Computed values

Calculations on the complex formed by hafnium-site magnesium and hafnium-site zirconium in monoclinic HfO2 (P21/c, no. 14) (charge -1, spin 1/2, about C1 symmetry, nucleus: Hf with 7 O at 2.04 to 2.23 Å, 2.23 Å from the atom with the most spin) with hybrid DFT (HSE06) (remark: this charge is never the stable one) yield a net unpaired spin inside the atomic Voronoi polyhedron of -0.011 electrons, a p contribution to the site's PAW-sphere spin magnetisation of -0.001 electrons and an integrated d spin density inside the atomic PAW sphere of -0.011 electrons.

Calculations on Cl on Si's site in diamond cubic Si (Fd-3m) (charge 0, spin 1/2, about C1 symmetry, nucleus: Si with 4 Si at 2.35 to 2.36 Å, 6.81 Å from the atom with the most spin) with r2SCAN on HSE06 geometries (remark: may be spin-contaminated) yield a net unpaired spin inside the atomic Voronoi polyhedron of -0.027 electrons.

With hybrid DFT (HSE06), we obtain for the complex formed by germanium-site tin and a vacancy on the silicon sublattice in zinc-blende SiGe (an ordered alloy, charge 0, spin 1, about C3v symmetry, nucleus: Ge with 3 Si at 2.40 to 2.45 Å, with the most spin, mean of 3 alike) (remark: the ground state is unsure; probably depends on the cell's size) a net unpaired spin inside the atomic Voronoi polyhedron of 0.272 electrons, a s-orbital spin population in the atom's PAW sphere of 0.031 electrons and a p contribution to the site's PAW-sphere spin magnetisation of 0.129 electrons.

Calculations on the complex formed by silicon-site titanium and a carbon interstitial in 4H-SiC (P63mc, no. 186) (4H polytype, charge -1, spin 1/2, on the quasi-cubic site of Si, about Cs symmetry, nucleus: Si with 4 C at 1.80 to 1.90 Å, 2.62 Å from the atom with the most spin, mean of 2 alike) with r2SCAN on HSE06 geometries yield a net unpaired spin inside the atomic Voronoi polyhedron of 0.047 electrons.

Calculations on the complex formed by aluminum-site hafnium and aluminum-site scandium in wurtzite AlN (P63mc, no. 186) (charge -1, spin 1, about Cs symmetry, nucleus: Hf with 5 N at 2.05 to 2.79 Å, part of the defect and with the most spin) with DD-PBE0 on HSE06 geometries yield a net unpaired spin inside the atomic Voronoi polyhedron of 0.654 electrons.

Calculations on W on Hf's site next to interstitial O in HfZrO4 (Pc) (polar orthorhombic phase, Hf and Zr in alternate (001) planes, charge -1, spin 1/2, about C1 symmetry, nucleus: Hf with 7 O at 2.07 to 2.26 Å, 3.6 Å from the atom with the most spin) with r2SCAN on HSE06 geometries yield a net unpaired spin inside the atomic Voronoi polyhedron of 0.006 electrons.

With DD-PBE0 on HSE06 geometries, we obtain for the complex formed by oxygen-site nitrogen and oxygen-site nitrogen in hexagonal La2O3 (P-3m1, no. 164) (charge +2, spin 1, on the O site with 6 La at a mean 2.73 Å and the O site with 4 La at a mean 2.39 Å, about Cs symmetry, nucleus: La with 5 O at 2.28 to 2.66 Å and 2 N at 2.47 to 3.04 Å, 3.04 Å from the atom with the most spin, mean of 2 alike) a net unpaired spin inside the atomic Voronoi polyhedron of 0.048 electrons.

Calculations on Cr on Ti's site in anatase TiO2 (I41/amd) (charge -1, spin 3/2, about D2d symmetry, nucleus: Ti with 6 O at 1.90 to 2.01 Å, 3.01 Å from the atom with the most spin, mean of 4 alike) with PBEsol on HSE06 geometries yield a net unpaired spin inside the atomic Voronoi polyhedron of 0.019 electrons.